DFT results

DFT (PBEsol) run on monoclinic BaZrSiO5 (C2/c, No. 15), neutral H at an interstitial site (H_i), 32-atom cell, from the pure elements finished: formation energy = 2.42 eV
SevenNet-0 (machine-learned potential) run on trigonal LiBa3Nb2O9 (P-3m1, No. 164), neutral Li on the Nb site (Li_Nb), 30-atom cell, from the pure elements finished: formation energy = 10.87 eV